First-principles data

In₂Sn₂BiSb (#115) by DFT-HSE06 (remark: doubtful: the cell and its end members may not have kept one structure) => excess enthalpy over a mechanical mixture of F4̄3m InSnBi and F4̄3m InSnSb -1.566 meV atom⁻¹